NaB4C2N3 (C2/c), neutral nitrogen vacancy, N-rich regime; DFT-r2SCAN; defect formation energy: 7.0 eV
Mg2RuSi2 (C2/m), neutral Mg vacancy, Mg-rich; DFT-r2SCAN; defect formation energy: 1.8 eV
ZrUN2 (R-3m), neutral nitrogen vacancy, N-rich regime; DFT-r2SCAN; defect formation energy: 4.5 eV
HfCoAc2O6 (P21/c), neutral oxygen vacancy, O-rich regime; r2SCAN+U; defect formation energy: 6.6 eV
Zr15YO12N13 (R3), neutral nitrogen vacancy, N-rich regime; DFT-r2SCAN; defect formation energy: 2.3 eV
Nd2Os3B5 (C2), neutral Nd vacancy, Nd-rich; DFT-r2SCAN; defect formation energy: 3.5 eV
Zn3Mg2As2Te2 (P-421m), neutral tellurium vacancy, Te-rich regime; r2SCAN+rVV10; defect formation energy: 3.1 eV
Cd2Sr6As2S5 (R-3m), neutral sulfur vacancy, S-rich regime; DFT-r2SCAN; defect formation energy: 5.3 eV
Mo6ThSe6S2 (R-3), neutral selenium vacancy, Se-rich regime; r2SCAN+rVV10; defect formation energy: 3.8 eV
W2Y3SbO12 (P2), neutral tungsten vacancy, W-rich regime; DFT-r2SCAN; defect formation energy: 6.3 eV
Ta2Ni2Mg2O9 (P-3c1), neutral oxygen vacancy, O-rich regime; r2SCANh; defect formation energy: 6.2 eV
ZrMgLi2O4 (Imm2), neutral oxygen vacancy, O-rich regime; DFT-r2SCAN; defect formation energy: 7.2 eV